| Crystal | Space group | Theory | Result |
|---|---|---|---|
| IrSiSr | P2₁3, no. 198 | r2SCAN | stiffness coefficient c11 108 GPa; stiffness coefficient c12 83.6 GPa; stiffness coefficient c44 23.5 GPa |
| CuGe₈Y₄ | Pmm2, no. 25 | r2SCAN | stiffness coefficient c44 53.6 GPa; stiffness coefficient c55 62.1 GPa; stiffness coefficient c66 66.4 GPa |
| CaSb2F12 | C2 | r2SCAN+rVV10 | stiffness coefficient c44 10.6 GPa; stiffness coefficient c55 16.3 GPa; stiffness coefficient c66 8.9 GPa; stiffness coefficient c15 4.8 GPa; stiffness coefficient c25 -5.0 GPa; stiffness coefficient c35 -0.1 GPa |
| Ba2BiIrO6 | P-1 | r2SCAN | stiffness coefficient c45 3.7 GPa; stiffness coefficient c46 2.6 GPa; stiffness coefficient c56 -0.9 GPa |
| C₂₂H₁₈N₄O₄ | P-1, no. 2 | r2SCAN+rVV10 | stiffness coefficient c45 5.0 GPa; stiffness coefficient c46 -1.5 GPa; stiffness coefficient c56 -1.6 GPa |
| Al₃Ge₂Y₂ | C2/m, no. 12 | r2SCAN | stiffness coefficient c44 80.4 GPa; stiffness coefficient c55 58.7 GPa; stiffness coefficient c66 59.9 GPa; stiffness coefficient c15 2.7 GPa; stiffness coefficient c25 3.9 GPa; stiffness coefficient c35 1.3 GPa |
| AgF₆PSe₃ | C2/m, no. 12 | r2SCAN+rVV10 | stiffness coefficient c11 57.2 GPa; stiffness coefficient c12 11.7 GPa; stiffness coefficient c13 20.3 GPa; stiffness coefficient c22 46.6 GPa; stiffness coefficient c23 25.3 GPa; stiffness coefficient c33 44.6 GPa |
| C₇H₁₅ClN₂O₄ | P1, no. 1 | r2SCAN+rVV10 | stiffness coefficient c44 10.4 GPa; stiffness coefficient c55 9.4 GPa; stiffness coefficient c66 6.7 GPa; stiffness coefficient c14 0.8 GPa; stiffness coefficient c15 -0.9 GPa; stiffness coefficient c16 1.5 GPa |